DFT results

crystal	symmetry	system	functional	V/N [A^3/atom]
AlSbO4 (aluminum antimonate)	C222_1	at a pressure of 1.5 GPa	PET-OMat-S (machine-learned potential)	16
Cr3Zr10Ge	Ama2	-	DFT-PBE	21